(101)-oriented alpha-cristobalite SiO₂ with 4.9 Q3 Si-OH surface sites per nm², band of the umbrella of CH3 bonded to Ga (2 modes per cell) at the reacting site after the step O-H* + GaMe3 → O-GaMe2* + CH4, 1.6 nm² cell / DFT-PBEsol (remark: not checked against measurements; the product may have lower forms; rough, from few k-points) / infrared intensity (per cell, summed over both in-plane directions): 14 km/mol